{"formula": "monoclinic HfO2", "case": "Mg–W defect pair (MgHf–WHf), charge -2, spin 1, about C1 symmetry, nucleus: Hf with 7 O at 2.04 to 2.25 Å, 3.42 Å from the atom with the most spin", "xc": "HSE", "remark": "hardly checked against measurements for such a metal; the isotropic part lacks core polarization", "principal ¹⁷⁷Hf hyperfine value (smallest in size) [MHz]": 7.53, "principal ¹⁷⁷Hf hyperfine value (middle in size) [MHz]": 7.97, "principal ¹⁷⁷Hf hyperfine value (largest in size) [MHz]": 8.48}